DFT results

Q: What does a collision-limit estimate on ωB97M(2)//PBE0-D3(BJ) give for the gas-phase reaction GeMe3Cl → GeMe2Cl + Me (remark: not checked against measurements)?
A: The log10 of an upper bound on the high-pressure rate constant in s⁻¹ (200 °C) is -18.9, the log10 of an upper bound on the high-pressure rate constant in s⁻¹ (300 °C) is -12.3 and the log10 of an upper bound on the high-pressure rate constant in s⁻¹ (400 °C) is -7.7.